* SnGeS2Se2 [Pm], 2D form, layer count 1: DFT-LDA (remark: doubtful) E_vac − E_CBM 5.8 eV